First-principles data

Q: What does HSE06 on r2SCAN geometries give for an O atom (bonded to 2 Ga and 1 Zn; 2.88 Å from the defect) at interstitial H (charge +1; as a hydroxyl; nearest metals Ga at 2.3 Å, Ga at 2.7 Å, In at 2.8 Å, Zn at 2.9 Å and In at 3.0 Å) in amorphous InGaZnO4 (cooled at 3 K/ps) (remark: such values missed their lab check; a learned potential made the glass; includes a lasting rearrangement of the glass; the sign means little, as η is near 1)?
A: The ¹⁷O C_Q is 6.19 MHz.